First-principles data

Ti4Au3Al2 [C2/m] | r²SCAN | Drude plasma frequency: 2.62 eV | v_F,rms: 2.86 ×10⁵ m/s | product of resistivity and mean free path: 21.8 ×10⁻¹⁶ Ω m² | smallest principal plasma frequency: 2.07 eV | ħω_p (max): 2.92 eV | ρλ along the most favorable axis: 17.1 ×10⁻¹⁶ Ω m²
Mn2NiSi [I-4m2, tetragonal] | r²SCAN | density of states at the Fermi level: 0.47 per eV per atom